DFT results

a-SiO2, one Ar atom by r2SCAN on r2SCAN+rVV10 geometries (remark: not checked against measurements; a learned potential made the glass) -> ΔE_sol (free gas → lowest-energy site, negative if exothermic, median over 5 cells) -0.08 eV